First-principles data

* ZnGeP2 (space group R3m, rhombohedral): PBE mass density 4.008 g/cc, mean nearest-neighbour (NN) spacing 2.338 Å, lattice parameter a 3.894 Å, c lattice constant 18.93 Å, mean bond length between the P site and its 4 nearest neighbours 2.384 Å; vs measured: ZnGeP2 (chalcopyrite, I-42d): density = 4.17 g/cm³
* In2CO (space group Fd-3m): PBE mass density 7.668 g/cc, mean nearest-neighbour (NN) spacing 2.376 Å, lattice parameter a 9.629 Å
* Ga3PAsSb (space group P3m1, trigonal): PBE mass density 4.872 g/cc, mean nearest-neighbour (NN) spacing 2.474 Å, lattice parameter a 4.123 Å, c lattice constant 10.12 Å, mean bond length between the Ga site and its 4 nearest neighbours 2.529 Å
* spinel MgIn2Se4: PBE mass density 5.062 g/cc, mean nearest-neighbour (NN) spacing 2.665 Å, lattice parameter a 11.44 Å, mean bond length between the In site and its 6 nearest neighbours 2.778 Å